Computed values

AsBa2Bi2Ca2Cd2P [Cm] | GGA-PBEsol (remark: doubtful: the gap is so narrow that the bands may be inverted) | hole mass (harmonic mean over directions): 0.107 m_e
SnGeSe2 [P21/c], sheet, 1 layer | r²SCAN | hole mass (harmonic mean over directions): 0.245 m_e
O6Se2Te [P2_1/c] | r²SCAN | hole mass (harmonic mean over directions): 0.477 m_e | median energy of the optical transitions: 5.942 eV
AgCl6FrSn [P312] | SOGGA (remark: doubtful) | hole mass (harmonic mean over directions): 6.197 m_e
AgSbS2 [Pnma] | r2SCAN+SOC | hole mass (harmonic mean over directions): 1.423 m_e
HfS2Se2Zr [Pm] | r2SCAN+D3(BJ) | hole mass (harmonic mean over directions): 0.334 m_e
FI2La [P6_3/mmc] | rVV10 | hole mass (harmonic mean over directions): 0.735 m_e
calcium pyrovanadate (Ca2V2O7) [C2/m] | GGA-PBEsol (remark: doubtful) | hole mass (harmonic mean over directions): 3.854 m_e